Computed values

compound & symmetry & functional & volume [Å³ per atom] \\
\hline
KAsS₂ & C2/c, #15 & r²SCAN+rVV10 & 27.7 \\